First-principles data

FeRe7 (space group Fm-3m, #225)
functional: WC
net magnetization: 0.1 μ_B/atom

FeAu3C6N6 (space group P-31m)
functional: DFT-PBEsol
net magnetization: 0.0 μ_B/atom